First-principles data

We ran r2SCAN meta-GGA on CaPtTeO$_{6}$ (P$\bar{3}$1c, trigonal) and found that its mean Bader charge (Ca) is 1.68 e, its mean Bader charge (Pt) is 1.65 e, its mean Bader charge (Te) is 3.35 e and its mean Bader charge (O) is -1.11 e.